## a 4-atom Co cluster on hydroxylated monoclinic HfO2(-111), with 2.3 terminal OH and 2.3 bridging OH per nm², lowest form found, unreacted with the surface
rev-vdW-DF2 results
remark: the same calculation in r2SCAN+rVV10 missed its lab check
binding energy per atom against isolated adatoms (positive if bound): 0.76 eV
energy per atom relative to the bulk metal: 2.01 eV
binding energy per atom against free atoms (positive if bound): 3.16 eV
energy to split into adsorbed clusters of 2 and 2 atoms: 1.92 eV

## In_6 on clean Si(100)-p(2×2) with buckled dimers, minimum-energy configuration found, non-reacted with the surface
DFT (PBEsol) results
remark: the same calculation in r2SCAN+rVV10 missed its lab check; the flat form isn't level
binding energy per atom against isolated adatoms (positive if bound): 0.19 eV
energy to detach one atom as an isolated adatom: 0.07 eV
binding energy per atom against free atoms (positive if bound): 3.08 eV
energy to split into adsorbed clusters of 4 and 2 atoms: 0.55 eV
energy to split into adsorbed clusters of 3 and 3 atoms: -0.08 eV

## 4-atom In nanocluster on β-Si3N4(10-10) whose surface holds 4.5 NH2 and 4.5 NH per nm², minimum-energy configuration found, non-reacted with the surface
DFT (PBEsol) results
remark: the same calculation in r2SCAN+rVV10 missed its lab check
binding energy per atom against isolated adatoms (positive if bound): 1.03 eV
binding energy per atom against free atoms (positive if bound): 1.79 eV
energy to split into adsorbed clusters of 2 and 2 atoms: 2.42 eV

## a 5-atom Fe cluster on bare ZrN(100), lowest form found, unreacted with the surface
RPBE results
remark: the same calculation in r2SCAN+rVV10 missed its lab check; a cluster changed between flat and heaped in this method; its magnetic state differs between methods; the flat form isn't level
binding energy per atom against isolated adatoms (positive if bound): 0.77 eV
energy to detach one atom as an isolated adatom: 1.44 eV
energy per atom relative to the bulk metal: 1.15 eV
binding energy per atom against free atoms (positive if bound): 3.12 eV
energy to split into adsorbed clusters of 3 and 2 atoms: 1.95 eV